Simulation summary

PBE predicts that PdCoB2 in P21/m has an average nearest-neighbor distance at the 7-coordinate Pd site of 2.338 angstrom.